DFT results

hybrid DFT (HSE06) run on GaSiO3 [P-31m] finished: calculated min. direct gap = 5.225 eV
r2SCANh run on KCdSb [P63/mmc] finished: calculated min. direct gap = 0.938 eV
HSE03 run on Pb2HfGeO8 [Cmmm] finished: calculated min. direct gap = 1.717 eV
r2SCAN+D3(BJ)-ATM run on In7PAs6 [R3m], +2% axial strain along [11-20] at fixed cross-section (remark: doubtful: the gap is so narrow that the bands may be crossed or inverted) finished: calculated min. direct gap = 0.060 eV
DFT (r2SCAN) run on Ba2MgF6 [I4/mmm] finished: calculated min. direct gap = 7.656 eV
r2SCAN+D3(BJ) run on Ca3Sr3GeO8 [C2/m], ε_biax = +3% in the (001) plane finished: calculated min. direct gap = 2.560 eV
evGW0@PBEsol run on AgCd2InS4 [I-42m] finished: calculated min. direct gap = 1.569 eV
hybrid DFT (HSE06) run on Ca4LiB3N6 [Im-3m] finished: calculated min. direct gap = 4.174 eV
hybrid DFT (HSE06) run on ZnHgCd2Se4 [P3m1], keeping the Cd2HgZnS4 lattice finished: calculated min. direct gap = 1.387 eV
PBEsol+D3(BJ) run on chalcopyrite copper gallium ditelluride, +3% uniaxial strain parallel to [110] finished: calculated min. direct gap = 0.451 eV [expt.: unstrained CuGaTe2 (chalcopyrite, I-42d): band gap = 1.23 eV]
hybrid DFT (HSE06) run on ZnHg3MgTe5 [R3m], external pressure of 6 GPa finished: calculated min. direct gap = 0.899 eV
hybrid DFT (HSE06) run on ZnNaP [P4/nmm] finished: calculated min. direct gap = 1.652 eV